O-bound Ru(CO)3(TMM·H) complex from the reaction of Ru(TMM)(CO)3 (TMM = trimethylenemethane) with surface O-H on amorphous Al2O3 having 7.2 OH per nm², H2 adsorbed, surface cell area 1.11 nm² by transition-state theory on optB88-vdW//r²SCAN+rVV10 (remark: not checked against measurements; one patch of a glass that a learned potential made; the precursor's own reaction is doubtful; the slab has a lower form) → Arrhenius activation energy of molecular desorption at 250 °C 0.07 eV, decadic logarithm of the molecular desorption rate constant in s⁻¹ at 150 °C 12.3, decadic logarithm of the molecular desorption rate constant in s⁻¹ at 250 °C 12.4, decadic logarithm of the molecular desorption rate constant in s⁻¹ at 350 °C 12.5, decadic logarithm of the molecular desorption rate constant in s⁻¹ at 450 °C 12.6
free-standing 2H-WS2 monolayer with an adsorbed B atom by rev-vdW-DF2 (remark: the same atoms are lower as another defect; such values missed their lab check) → (1+/0) charge transition level above the VBM 1.00 eV, (1+/0) charge transition level below the CBM 0.86 eV, vacuum-referenced (+1/0) charge transition level -4.93 eV, (0/1−) charge transition level above the VBM 1.82 eV, (0/1−) charge transition level below the CBM 0.05 eV, vacuum-referenced (0/-1) charge transition level -4.11 eV
ScBr3 on the Al/Sc-terminated (111) surface of Al3Sc by r²SCAN+rVV10//rev-vdW-DF2 (remark: the same calculation in rev-vdW-DF2 missed its lab check on binding energies) → Gibbs free energy change on adsorption (harmonic) at 200 °C and 10 Pa -1.97 eV, Gibbs free energy change on adsorption (harmonic) at 300 °C and 10 Pa -1.70 eV, Gibbs free energy change on adsorption (harmonic) at 400 °C and 10 Pa -1.43 eV
interstitial Cu in amorphous Ta3N5, averaged over the lowest-energy site in each cell by HSE06 on r²SCAN geometries (remark: not checked against measurements; a learned potential made the glass) → (2+/1+) charge transition level above the VBM 0.88 eV
Mn impurity in the Σ7 (0001) twist GB of hcp Ru, on the Ru site under the strongest compression, 1 solute/1.33 nm² by r2SCAN (remark: this method missed its lab check) → E_seg vs. substitutional solute in bulk Ru (E_seg < 0: segregation favored) -0.09 eV
breakdown of CCCCC already adsorbed on iridium (211) into CCC* and C2* by rev-vdW-DF2 → dTS(C–C) of the breaking bond 2.05 Å, ν‡ (magnitude of the imaginary frequency, fixed slab) 516 cm-1, Q_ads^TS (Bader, net) -1.11 e, change in forward activation energy on including zero-point energy -0.07 eV
an intermediate of the gas-phase ligand exchange TaCl5 + AlH3 → TaHCl4 + AlH2Cl, singlet, with both the old and the new bonds by ωB97M-V//ωB97X-D3(BJ) (remark: not checked against measurements) → relative enthalpy ΔH at 298 K (isolated reactants taken as zero) -127.2 kJ mol⁻¹
first transition state in the aqueous cleavage of the Si-O bond of Si(OH)3-OTi(OH)3 (a cluster model of a silicate of Ti) by HF with H3O⁺, 3 further explicit waters, etchant at 1 mol/L, its parts already together, associative path; at this point: Si-F forms by ωB97M-V/SMD//B3LYP-D4 → Si(central)–O(leaving) Wiberg index 0.70, intrinsic atomic orbital (IAO) charge on the Si center 1.92 e, IAO partial charge of the leaving oxygen atom -0.84 e, bond order (Wiberg) of the nascent Si–F bond 0.20
MgO, B–Na defect pair (B_Mg–Na_Mg), charge 0, Cs symmetry, local vibrational mode: the 3rd highest of 4, mostly of atoms other than the defect's B and Na by PBEsol at r²SCAN's lattice (remark: its lab check passed, but had no case like this) → harmonic vibrational frequency 835 cm-1
In2O3 in the amorphous state, In atom (bonded to 5 O; 2.85 Å from the defect) at an O vacancy holding two H (charge +2; as one H on metal and a hydroxyl; the missing O was bonded to 4 In; nearest metals In at 2.0 Å, In at 2.1 Å, In at 2.7 Å, In at 2.8 Å and In at 3.8 Å) by r2SCAN (remark: such values missed their lab check, which had only other elements; a learned potential made the glass) → QCC C_Q for In-115 277 MHz, ηQ 0.69
the aqueous cleavage of the Si-O bond of Si(OH)3-OH by water, 3 further explicit waters, in pure water, associative path by r²SCAN-D4/SMD//B3LYP-D4 (remark: this method missed its lab check) → maximum Gibbs energy rise from the reactants or any minimum to a later transition state at 25 °C 80.0 kJ mol⁻¹, lg(k/s⁻¹) per bond from Eyring theory in pure H2O at 25 °C -1.2
O vacancy near the interface of amorphous HfO2 on one-layer MoS2, 1.1 Å into the amorphous HfO2 from interface 1, total charge +2, reaction: H in the O vacancy + H on a nearby anion → the vacancy + H2 by r²SCAN+rVV10 (remark: one path at one site in one model; may include a change elsewhere in the stack; not checked against measurements) → Ea,rev 1.12 eV